[DFT (r2SCAN)] NbO(PO4) (space group Pca21): formation energy per atom = -2.69 eV atom⁻¹
[DD-r2SCANH with spin-orbit coupling] tetragonal ordered GeTe0.5S1.5 (space group I-4, #82): energy by which the lowest direct gap exceeds the band gap with the DD-r2SCANH functional = 0.00 eV